First-principles data

Crystal	Space group	Method	Result	measured
F8Sn3Sr	No. 99	r2SCAN+rVV10	density 5.43 g/cm³; energy above competing phases 38 meV/atom; cohesive energy 4.49 eV/atom	-
half-Heusler AsHfIr	No. 216	r2SCAN+rVV10	density 13.17 g/cm³; energy above competing phases -22 meV/atom; cohesive energy 6.77 eV/atom; states at Fermi level 0.00 per eV per atom	-
B2F7K	No. 5	r2SCAN+rVV10	density 2.39 g/cm³; cohesive energy 5.13 eV/atom	-
CuH3Na	No. 221	DFT-r2SCAN	density 3.58 g/cm³; energy above competing phases 54 meV/atom; cohesive energy 2.48 eV/atom; states at Fermi level 0.11 per eV per atom	-
Ba4O16Si3Ti3	No. 8	DFT-r2SCAN	density 4.36 g/cm³; energy above competing phases 24 meV/atom; cohesive energy 6.43 eV/atom	-
NiTl	No. 191	DFT (LDA)	density 12.76 g/cm³; states at Fermi level 0.53 per eV per atom	-
B2 lithium auride	-	vdW-DF-cx	density 11.56 g/cm³; states at Fermi level 0.24 per eV per atom	-
AsBiCs2Sr2	No. 99	r2SCAN+rVV10	density 4.49 g/cm³; energy above competing phases 19 meV/atom; cohesive energy 2.79 eV/atom	-
RbKPt	P4/nmm	r2SCAN+rVV10	density 5.27 g/cm³; cohesive energy 2.59 eV/atom	-
KSn2F5	P-1	r2SCAN+rVV10	density 4.27 g/cm³; energy above competing phases 7 meV/atom; cohesive energy 4.17 eV/atom	-
Al2SnO5	Cmcm	DFT-r2SCAN	density 4.79 g/cm³; cohesive energy 5.75 eV/atom	-
stibnite (Sb2S3)	Pnma	r2SCAN+rVV10	density 4.31 g/cm³; energy above competing phases 28 meV/atom; cohesive energy 3.26 eV/atom	density = 4.6 g/cm³ (black, 298 K), cohesive energy = 3.12 eV per atom (heats of formation)